Crystal, Symmetry, Functional, Remark, Result
Cu2HfMn2Zn, Imm2, LAK, doubtful: it includes the strain energy of another functional's geometry, formation energy from the elements 0.39 eV/atom
InGa2P2As, Cm, SCAN+rVV10, -, volume 22.6 Å³ per atom
Nb4Rh4SbSn3, P-43m, MACE-MPA-0 (machine-learned potential), -, GH 61.20 GPa; isotropic Young's modulus in the Voigt–Reuss–Hill (VRH) scheme 164.5 GPa; C11 241.9 GPa; C12 143.3 GPa; C44 70.67 GPa; Poisson's ratio (Voigt–Reuss–Hill average) 0.344
Mo2Se6Ti, P3m1, HSE06+D3(BJ), -, formation energy from the elements -0.87 eV/atom